{"formula": "amorphous Si3N4 (4.3 NH2/nm², 4.3 NH/nm²) after the reaction Mo(cht)(CO)3 → Mo(cht)(CO)2* + CO", "case": "reaction Mo(cht)(CO)2* + H2 → MoH(cht)(CO)2* + H* (with that H on an atom that held the fragment), 1.16 nm² surface unit cell, gas-phase pressure of 10 Pa", "xc": "transition-state theory on HSE06-D3(BJ)//r2SCAN+rVV10", "remark": "not checked against measurements; a lower path may exist; its edge-sharing tetrahedra may be unusually reactive; one patch of a glass that a learned potential made; the adsorbed and transition states count from slightly different forms of the surface; the reference surface relaxed to a lower form; the slab has a lower form; with estimated vibrations", "log10 of the rate constant from the adsorbed state in s⁻¹ at 250 °C": 1.0}
{"formula": "bare (0001) face of cobalt", "case": "reaction Ru(tmm)(CO)3 → Ru(tmm)(CO)2* + CO* (Ru(tmm)(CO)3 = tricarbonyl(trimethylenemethane)ruthenium) at a full inhibitor layer of (dimethylamino)trimethylsilane (bound by SiMe3(NMe2) → SiC5H14N* + ½ H2; 2.0 per nm²), less one molecule per cell,, 1.47 nm² surface unit cell, gas-phase pressure of 10 Pa", "xc": "transition-state theory on rev-vdW-DF2//r2SCAN+rVV10", "remark": "not checked against measurements; from a constrained structure, not a true saddle; with estimated vibrations", "log10 of the rate constant from the adsorbed state in s⁻¹ at 250 °C": 9.9}
{"formula": "amorphous TiO2 surface bearing 4.1 OH groups per nm²", "case": "reaction AcOH → OAc* + H* (by O-H scission; AcOH = acetic acid), 1.46 nm² surface unit cell, gas-phase pressure of 10 Pa", "xc": "transition-state theory on HSE06-D3(BJ)//r2SCAN+rVV10", "remark": "r2SCAN+rVV10 missed its lab check on sticking probabilities; one patch of a glass that a learned potential made; with estimated vibrations", "log10 of the rate constant from the adsorbed state in s⁻¹ at 250 °C": 10.4}
{"formula": "bare (100) face of TiN", "case": "reaction [C6H6N]* + Ru(PhEt)(Et-chd) → [C6H6N]Ru(PhEt)* + Et-chd (Ru(PhEt)(Et-chd) = (1-ethyl-1,4-cyclohexadiene)(ethylbenzene)ruthenium) at a full inhibitor layer of aniline (bound by aniline → C6H6N* + ½ H2; 4.5 per nm²), 1.78 nm² surface unit cell, gas-phase pressure of 10 Pa", "xc": "transition-state theory on optB88-vdW//r2SCAN+rVV10", "remark": "not checked against measurements; from a constrained structure, not a true saddle; its electronic state is in doubt; with estimated vibrations", "log10 of the rate constant from the adsorbed state in s⁻¹ at 250 °C": -46.7}
{"formula": "amorphous HfO2 surface bearing 6.7 OH groups per nm²", "case": "reaction O-H* + benzaldehyde → O-(benzaldehyde·H)*, 1.19 nm² surface unit cell, gas-phase pressure of 10 Pa", "xc": "transition-state theory on HSE06-D3(BJ)//r2SCAN+rVV10", "remark": "r2SCAN+rVV10 missed its lab check on sticking probabilities; one patch of a glass that a learned potential made; with estimated vibrations", "log10 of the rate constant from the adsorbed state in s⁻¹ at 250 °C": 0.0}
{"formula": "wurtzite CoO(0001) with 5.7 bridging OH per nm² (a model of native cobalt oxide)", "case": "reaction O-H* + Ru(EtCp)2 → O-Ru(EtCp)* + EtCpH (Ru(EtCp)2 = bis(ethylcyclopentadienyl)ruthenium) at a full inhibitor layer of butanethiol (bound by BuSH + OH* → C4H9S* + H2O; 5.7 per nm²), less one molecule per cell,, 1.40 nm² surface unit cell, gas-phase pressure of 10 Pa", "xc": "transition-state theory on rev-vdW-DF2//r2SCAN+rVV10", "remark": "not checked against measurements; a structure isn't fully relaxed; from a constrained structure, not a true saddle; this method nearly closes the oxide's gap; with estimated vibrations", "log10 of the rate constant from the adsorbed state in s⁻¹ at 250 °C": -42.0}
{"formula": "bare Cu(111)", "case": "reaction Hf(MeCp)2Me(OMe) → Hf(MeCp)2(OMe)* + Me* (Hf(MeCp)2Me(OMe) = methoxo(methyl)bis(methylcyclopentadienyl)hafnium) at a full inhibitor layer of aniline (bound by aniline → C6H6N* + ½ H2; 5.4 per nm²), less one molecule per cell,, 1.48 nm² cell, gas at 10 Pa", "xc": "transition-state theory on optB88-vdW//r2SCAN+rVV10", "remark": "not checked against measurements; a lower path may exist; a surface atom is drawn up, over an unknown barrier; from a constrained structure, not a true saddle; with estimated vibrations", "log10 of the rate constant from the adsorbed state in s⁻¹ at 250 °C": -9.5}
{"formula": "bare (110) face of tungsten", "case": "reaction HfCl4 → HfCl3* + Cl* at a full inhibitor layer of benzaldehyde (bound by benzaldehyde → C7H5O* + ½ H2; 2.0 per nm²), less one molecule per cell,, 1.48 nm² surface unit cell, gas-phase pressure of 10 Pa", "xc": "transition-state theory on rev-vdW-DF2//r2SCAN+rVV10", "remark": "not checked against measurements; with estimated vibrations", "log10 of the rate constant from the adsorbed state in s⁻¹ at 250 °C": 11.8}